According to r²SCAN ΔSCF on r²SCAN+rVV10 geometries, a surface Hf atom (bonded to 6 O, and to O of the adsorbate; 1.3 Å below the adsorbate-free surface's top heavy atom; one of 2 alike) beside intact adsorbed Si(OEt)4 on bare monoclinic-phase HfO2 (-111) substrate (coverage 0.76 × 10¹⁴ cm⁻²) (remark: its lab check passed, but had no case like this; its calibration, in a metal, may not carry over; less sure for a transition metal in a compound) has a core-level Hf 4f7/2 binding energy (from the vacuum level of the adsorbate-free surface, calibrated to one measured line) of 21.78 eV.